Computed values

compound, symmetry, functional, remark, result
rosiaite-type CaSb2O6(10-11) surface, -, r²SCAN, -, surface energy σ 1.06 J m⁻²
Ca3Bi4(010) surface, "Cmcm, #63", r²SCAN, -, surface energy σ 0.40 J m⁻²
TlSe-type TlInSe2, -, r2SCAN+rVV10, without LO-TO splitting, maximum zone-center phonon frequency (no LO-TO splitting) 235 cm⁻¹
Hg3BeSe4, "P-43m, #215", r2SCAN+rVV10, -, formation enthalpy -0.37 eV/atom
LiLa3Ti2O9, P21/c, r2SCANh, -, optical dielectric constant 4.73; minimum optical phonon frequency at q = 0 65 cm⁻¹; highest Γ-point phonon frequency including LO–TO splitting 740 cm⁻¹
LuFe4P2, "P4_2/mnm, #136", GGA-PBEsol, the magnetic order is undecided, magnetization M 0.32 μB/atom
YMoO3, "Pnma, #62", r2SCAN+U, without scattering by spins, "κL along a at 300 K (BTE, r2SCAN+U) 2.08 W m-1 K-1; κ_lat,b (300 K, BTE, r²SCAN+U) 2.07 W m-1 K-1; r²SCAN+U Boltzmann transport lattice thermal conductivity κ_lat along [001] at 300 K 1.71 W m-1 K-1; lattice thermal conductivity along the most conductive direction at 300 K (BTE, r2SCAN+U) 2.08 W m-1 K-1; average κL at 300 K without isotope scattering (r2SCAN+U, phonon BTE) 1.96 W m-1 K-1"
LaCu2Sb2(170) surface, "Cmcm, #63", r2SCAN+rVV10, -, surface energy σ 1.02 J m⁻²
TiGeO4, "I4_1md, #109", r²SCAN, -, formation enthalpy -2.53 eV/atom
Cs4PaO5, "I4, #79", r²SCAN, -, shear modulus 11 GPa; Young's modulus 29 GPa
Zr4GaC3, "P6_3/mmc, #194", r²SCAN, -, calculated Eg 0.00 eV
YPaTe4, "R-3m, #166", r2SCANh, -, calculated minimum direct band gap 1.24 eV; calculated band-gap energy (incl. SOC) 1.03 eV; calculated density 6.86 g/cc; formation energy with respect to competing phases 186 meV per atom
ThZnGe2, "I4/mmm, #139", r2SCAN+rVV10, -, calculated density 8.82 g/cc; formation energy with respect to competing phases -41 meV per atom; cohesive energy 4.61 eV/atom; density of states at the Fermi level 0.13 per eV per atom
C15 GdNi2(311) surface, -, r²SCAN, -, surface energy σ 1.54 J m⁻²
Fe(SeO3)F, "P2_1/c, #14", Boltzmann equation in r2SCAN+U, -, "proportion of κ_lat due to intermode phonon tunnelling at 300 K (Boltzmann transport, r²SCAN+U) 8.63 %; average phonon linewidth-to-frequency ratio at 300 K from the Boltzmann transport equation with r2SCAN+U 2.01 %"
oP10-FeB4, -, "r2SCAN, from the Fermi surface", -, directionally averaged Drude plasma energy 2.90 eV